Calculated properties

crystal  symmetry  theory  ratio of absorption cross-section to particle volume for a small sphere suspended in water at wavelengths of 400 to 700 nm [μm²/μm³]  ratio of absorption cross-section to particle volume for a small sphere suspended in water at wavelengths of 700 to 1350 nm [μm²/μm³]
Ag3Ca  Pmmn, no. 59  DFT-r2SCAN  47  2.3
In3Pd12Ti  P4/mmm, no. 123  DFT-r2SCAN  13  3.4
MnFr3H6  Fm-3m, no. 225  DFT-r2SCAN  2.8  14
YScRhPt  P4mm  DFT-r2SCAN  26  5.9
CuBeCr4S8  F-43m  DFT-r2SCAN  8.9  2.2
Ti5ZnSb3  P63/mcm  DFT-r2SCAN  17  5.3
SnSiSe3  P-31m, no. 162  r²SCAN+rVV10  8.0  2.9
SnAgZrMg  Pmmm, no. 47  DFT-r2SCAN  15  6.0
SrCu2Ge  P63/mmc  DFT-r2SCAN  24  5.6
Ta2TiIn2Se6  C2/m, no. 12  r²SCAN+rVV10  16  5.9
Sn3Ga2In3  P-1, no. 2  DFT-r2SCAN  5.9  1.6
ordered Ba0.5Ca0.5ZnGa  P-3m1, no. 164  DFT-r2SCAN  19  4.9
Pd2MgY2  P4/mbm, no. 127  DFT-r2SCAN  23  5.4
GaNi7  P-6m2, no. 187  DFT-r2SCAN  16  3.7
InZn2Mg3  Cmmm, no. 65  DFT-r2SCAN  8.1  0.90
Ga3IrY  P2_1/m, no. 11  DFT-r2SCAN  16  5.6
Pt2CaSi4  Pnma, no. 62  DFT-r2SCAN  9.9  4.3
CuRuY2  P4/mmm, no. 123  DFT-r2SCAN  22  5.4
Zn9Y3Ge2  Immm, no. 71  DFT-r2SCAN  13  4.6
Dy5Si3B  P63/mcm  DFT-r2SCAN  17  7.0
hcp scandium  -  DFT-r2SCAN  18  5.9
MgHfPt6  P4/mmm  DFT-r2SCAN  8.3  4.4
Zr2Sb  P-62m, no. 189  DFT-r2SCAN  18  3.5
L12 Al3Ho  -  DFT-r2SCAN  8.8  5.5
Ag6Mg6Ca  Immm, no. 71  DFT-r2SCAN  26  1.5
PdRh2Y4  R-3m, no. 166  DFT-r2SCAN  22  6.5
Ga3NiLa2  Cm, no. 8  DFT-r2SCAN  13  4.8
GaNiCa2  R3m, no. 160  r²SCAN+rVV10  41  9.9
Pt4Pd3Nb2  C2/m, no. 12  DFT-r2SCAN  7.3  3.5
Au11Mg  Cmmm, no. 65  DFT-r2SCAN  31  1.2
La4Se3S  Cmmm  r²SCAN+rVV10  38  14
Zn2Pd8Se  Immm, no. 71  DFT-r2SCAN  18  4.8